Al8Co4Sc (I4/mmm), -1.6% equibiaxial strain in (110) by GGA-PBEsol -> lattice parameter a 8.341 Å, c 4.948 Å, theoretical density 4.793 g cm⁻³, mean distance to the closest neighbouring atom 2.483 Å, shortest Sc nearest-neighbour distance 2.795 Å, longest Sc–neighbour distance in the first coordination sphere 3.232 Å
LiGaS2 (Pmmm) by GGA-PBEsol -> theoretical density 2.716 g cm⁻³, mean distance to the closest neighbouring atom 2.393 Å, lattice parameter a 3.386 Å, cell parameter along the b axis 3.837 Å, c 6.625 Å, average distance from the Ga site to its 4 nearest neighbors 2.335 Å; vs experimental value: LiGaS2 (Pna21): density 2.94 g/cm³ (calculated X-ray density)
Al2BN3 (P3m1), at a pressure of 2 GPa by HSE06@PBE -> computed band gap 5.76 eV
SnPbCl4 (C2/m) by GLLB-SC -> electron band mass 0.85 m0
Zr2S3Se, sheet, at the lattice parameters of Sn2S3Se by GGA-PBEsol -> ionization potential 6.08 eV
GaInP2 (P3m1) by GGA-PBE -> atomic volume 23.6 Å3/atom
Al6CoNi3 (P3m1) by PET-OMat-S (machine-learned potential) (remark: without LO-TO splitting) -> ω_max(Γ) 376 cm-1
SnGeSiS6 (Cc), at 3 GPa by LDA -> harmonic mean of the directional hole effective masses 0.761 m0
GeSb2S4 (R3m), at a pressure of 6 GPa by rVV10 -> relative volume change -10.53 %
Sn3Pd4Si (R3) by GGA-PBE -> atomic volume 18.4 Å3/atom
Ge3N2O3 (Cmc21) by MACE-MPA-0 (machine-learned potential) (remark: without LO-TO splitting) -> ω_max(Γ) 857 cm-1
wurtzite CdTe, uniaxially strained by -0.5% along [0001] by PBE+D3(BJ) -> strain energy E_s 0.137 meV atom⁻¹, uniaxial normal stress (compression negative) -0.254 GPa
Sr2TiSnO6 (Fm-3m) by PET-OMat-S (machine-learned potential) (remark: without LO-TO splitting) -> ω_max(Γ) 794 cm-1
HfSi3C4 (P3m1), at a pressure of 5 GPa by GGA-PBE -> atomic volume 11.5 Å3/atom
CuAu3 (Pm-3m), +1.5% equibiaxial strain in (001) by r²SCAN -> lowest zone-center optical phonon frequency (negative if imaginary) 73.24 cm-1
Zr3Ge3N8 (R3) by revTPSS -> electron band mass 1.93 m0
FeCo2Mn (Pmmm) by GGA-PBEsol -> atomic volume 10.1 Å3/atom
TiCrLiO4 (Imma), +1.6% equibiaxial strain in (010) by MACE-MPA-0 (machine-learned potential) -> strain energy E_s 3.354 meV atom⁻¹, average of the two in-plane principal stresses (tension taken as positive) 3.120 GPa
In2BPSb2 (C2/m) by GGA-PBE -> computed band gap 0.00 eV
HfZr3O8 (C222), +3% biaxial strain in the (100) plane by MACE-MPA-0 (machine-learned potential) -> atomic volume 15.2 Å3/atom
Rh (Fm-3m) by vdW-DF-cx -> C44 208.4 GPa; vs experimental value: C44 184 GPa (single crystal)
Fe2BiScO6 (R3) by PET-OMat-S (machine-learned potential) -> lowest zone-center optical phonon frequency (negative if imaginary) 120.8 cm-1
Ti2CSi (Pmmn) by r²SCAN -> E_f -0.65 eV per atom
Sr2FeTaO6 (P4/mmm), +1% uniaxial strain along [100] by MACE-MPA-0 (machine-learned potential) -> strain energy E_s 0.981 meV atom⁻¹, uniaxial normal stress (compression negative) 2.361 GPa